Calculated properties

1. bare hex-La2O3(0001), ordered monolayer of the sulfonic acid C4H10O3S (R-SO3H → RSO3* + H*, R = butyl, H* on a surface anion), Γ = 3.74 molecules nm⁻², 2/cell: BEEF-vdW on rev-vdW-DF2 geometries (remark: this kind of calculation missed its lab check; such changes were mostly too negative; includes a rearrangement of the surface) ΔΦ (vacuum level shift, no band bending) -0.60 eV
2. bare Ta(110), ordered monolayer of the thiol C7H8S (R-SH → RS* + ½ H2, R = benzyl), 3.72 molecules per nm², 2 per cell: rev-vdW-DF2 (remark: this kind of calculation missed its lab check; such changes were mostly too negative; a ring has leant over, and binds through its carbons) work function change upon coating -1.85 eV
3. pristine (110) surface of rutile SnO2, ordered monolayer of the carboxylic acid C7H5F9O2 (R-COOH → RCOO* + H*, R = 1H,1H,2H,2H-perfluorohexyl, H* on a surface anion), Γ = 2.33 molecules nm⁻², 1/cell: rev-vdW-DF2 (remark: this kind of calculation missed its lab check; sensitive to the slab's thickness; such changes were mostly too negative) ΔΦ (vacuum level shift, no band bending) -0.82 eV
4. clean Pt(111), ordered monolayer of the sulfonic acid C8H18O3S (R-SO3H → RSO3* + ½ H2, R = octyl), Γ = 4.28 molecules nm⁻², 2/cell: optB88-vdW on rev-vdW-DF2 geometries (remark: this kind of calculation missed its lab check; such changes were mostly too negative; noisy by about 0.05 eV; includes a rearrangement of the surface) work function change upon coating -1.48 eV
5. hydroxylated monoclinic ZrO2(-111), with 4.5 bridging OH per nm², ordered monolayer of the aminosilane C16H37NSi (O-H* + R-SiMe2(NMe2) → O-SiMe2R* + HNMe2, R = dodecyl), 2.25 molecules per nm², 1 per cell: r2SCAN+rVV10 on rev-vdW-DF2 geometries (remark: this kind of calculation missed its lab check; such changes were mostly too negative; includes a rearrangement of the surface) ΔΦ (vacuum level shift, no band bending) 0.18 eV
6. bare Ir(111), ordered monolayer of the amine C12H27N (R-NH2 → RNH2*, R = dodecyl), 5.24 molecules per nm², 1 per cell: BEEF-vdW on rev-vdW-DF2 geometries (remark: this kind of calculation missed its lab check; such changes were mostly too negative) work function change upon coating -3.64 eV
7. bare (10-10) surface of AlN, ordered monolayer of the carboxylic acid C9H18O2 (R-COOH → RCOO* + H*, R = octyl, H* on a surface anion), Γ = 3.24 molecules nm⁻², 1/cell: BEEF-vdW on rev-vdW-DF2 geometries (remark: this kind of calculation missed its lab check; such changes were mostly too negative) ΔΦ (vacuum level shift, no band bending) -1.46 eV
8. bare tetragonal SrTiO3(001), SrO-ended, ordered monolayer of the carboxylic acid C9H18O2 (R-COOH → RCOO* + H*, R = octyl, H* on a surface anion), Γ = 3.3 molecules nm⁻², 1/cell: BEEF-vdW on rev-vdW-DF2 geometries (remark: this kind of calculation missed its lab check; such changes were mostly too negative) ΔΦ (vacuum level shift, no band bending) 1.59 eV
9. Si(111), with one OH on each top Si atom, ordered monolayer of the silanetriol C10H7F17O3Si (O-H* + R-Si(OH)3 → O-Si(OH)2R* + H2O, R = 1H,1H,2H,2H-perfluorodecyl), Γ = 2.61 molecules nm⁻², 1/cell: r2SCAN+rVV10 on rev-vdW-DF2 geometries (remark: this kind of calculation missed its lab check; such changes were mostly too negative; the silanes aren't cross-linked) ΔΦ (vacuum level shift, no band bending) 0.42 eV
10. bare wurtzite ZnO(10-10), ordered monolayer of the thiol C6H5F9S (R-SH → RS* + H*, R = 1H,1H,2H,2H-perfluorohexyl, H* on a surface anion), 2.39 molecules per nm², 2 per cell: BEEF-vdW on rev-vdW-DF2 geometries (remark: this kind of calculation missed its lab check; such changes were mostly too negative) ΔΦ (vacuum level shift, no band bending) 0.01 eV
11. clean Au(111), ordered monolayer of the carboxylic acid C11H5F17O2 (R-COOH → RCOO* + ½ H2, R = 1H,1H,2H,2H-perfluorodecyl), Γ = 2.29 molecules nm⁻², 1/cell: r2SCAN+rVV10 on rev-vdW-DF2 geometries (remark: this kind of calculation missed its lab check; such changes were mostly too negative; without the herringbone reconstruction) work function change upon coating 0.77 eV
12. hydroxyl-terminated α-Al2O3(0001) (bridging OH, 15.3 nm⁻²), ordered monolayer of the aminosilane C16H34F3NSi (O-H* + R-SiMe2(NMe2) → O-SiMe2R* + HNMe2, R = 12,12,12-trifluorododecyl), Γ = 2.04 molecules nm⁻², 2/cell: r2SCAN+rVV10 on rev-vdW-DF2 geometries (remark: this kind of calculation missed its lab check; such changes were mostly too negative) ΔΦ (vacuum level shift, no band bending) 0.72 eV